Computed values

## CuSeO$_{4}$ (space group C2/c, monoclinic)
r2SCAN meta-GGA results
pressure coefficient of the band gap dE_g/dP: -15.7 meV/GPa
calculated slope of E$_{g}$ versus the natural logarithm of volume: 0.34 eV
calculated slope of the minimum direct gap vs. ln(V/V$_{0}$): -0.45 eV
d ln M/d ln V: 0.04
bulk modulus of elasticity: 21.5 GPa

## Y$_{2}$Ag$_{2}$Te$_{3}$S (space group Cm, monoclinic)
r²SCAN+rVV10 results
pressure coefficient of the band gap dE_g/dP: -20.7 meV/GPa
calculated slope of E$_{g}$ versus the natural logarithm of volume: 1.10 eV
calculated slope of the minimum direct gap vs. ln(V/V$_{0}$): 1.10 eV
bulk modulus of elasticity: 53.2 GPa

## YVO$_{2}$(SeO$_{3}$)$_{2}$ (space group Aem2, orthorhombic)
r2SCAN meta-GGA results
pressure coefficient of the band gap dE_g/dP: -14.8 meV/GPa
calculated slope of E$_{g}$ versus the natural logarithm of volume: 0.80 eV
calculated slope of the minimum direct gap vs. ln(V/V$_{0}$): 0.67 eV
bulk modulus of elasticity: 54.0 GPa

## MnHfO$_{4}$ (space group P2/c, monoclinic)
r²SCAN+U results
pressure coefficient of the band gap dE_g/dP: -10.5 meV/GPa
calculated slope of E$_{g}$ versus the natural logarithm of volume: 1.45 eV
d ln M/d ln V: 0.26
bulk modulus of elasticity: 138 GPa

## V12O29 (space group P-1)
r²SCAN+U results
pressure coefficient of the band gap dE_g/dP: -20.6 meV/GPa
calculated slope of E$_{g}$ versus the natural logarithm of volume: 1.37 eV
calculated slope of the minimum direct gap vs. ln(V/V$_{0}$): 0.97 eV
d ln M/d ln V: -0.26
bulk modulus of elasticity: 66.4 GPa

## C$_{6}$H$_{12}$CaO$_{14}$P$_{2}$ (space group P$\bar{1}$, triclinic)
r²SCAN+rVV10 results
pressure coefficient of the band gap dE_g/dP: -95.6 meV/GPa
calculated slope of E$_{g}$ versus the natural logarithm of volume: 1.71 eV
calculated slope of the minimum direct gap vs. ln(V/V$_{0}$): 1.33 eV
bulk modulus of elasticity: 17.9 GPa

## RbMnP2O7 (space group P21/c)
r²SCAN+U results
pressure coefficient of the band gap dE_g/dP: -3.6 meV/GPa
calculated slope of E$_{g}$ versus the natural logarithm of volume: 0.21 eV
calculated slope of the minimum direct gap vs. ln(V/V$_{0}$): 0.20 eV
d ln M/d ln V: 0.10
bulk modulus of elasticity: 56.6 GPa

## RhSbSe$_{3}$ (space group Pnma, orthorhombic)
r2SCAN meta-GGA results
pressure coefficient of the band gap dE_g/dP: -36.9 meV/GPa
calculated slope of E$_{g}$ versus the natural logarithm of volume: 1.57 eV
calculated slope of the minimum direct gap vs. ln(V/V$_{0}$): 1.02 eV
bulk modulus of elasticity: 42.5 GPa